near-interface As vacancy at Al2O3 on cation-terminated In0.5Ga0.5As(001), interface 2: lower cation-terminated In0.5Ga0.5As(001) against Al2O3, depth in In0.5Ga0.5As: 1.9 Å, nearest neighbors of site: 2 Ga + 2 In by HISS (remark: one site in one model; a metastable level in HSE06; the defect moves or rebonds away from this site; the same calculation in HSE06 missed its lab check) => transition level above valence band of In0.5Ga0.5As (+3/+2) 0.55 eV